Calculated properties

When Mg<sub>2</sub>Co<sub>3</sub>Ga (R-3m, no. 166) is calculated with DFT (PBEsol), the formation energy from the elements is -0.13 eV atom⁻¹.